Calculated properties

## Ga2TeSe2 (Cc)
rev-vdW-DF2 results
magnetic moment: 0.00 μ_B/atom

## ScIrO4 (P21/c)
DFT (r2SCAN) results
magnetic moment: 0.00 μ_B/atom